Calculated properties

B1 AlN
functional: HSE06@PBE
computed band gap: 6.00 eV
observed: AlN (2H wurtzite, P63mc): band gap 6.3 eV (direct)

trigonal Ag₉InGaBi [P3m1, trigonal]
functional: DFT-PBE
ρ: 9.778 g cm⁻³
nearest-neighbor distance averaged over all atoms: 2.929 angstrom
a-axis lattice constant: 6.025 angstrom
unit cell dimension c: 7.371 angstrom
average nearest-neighbor distance at the 12-coordinate Ga site: 2.971 angstrom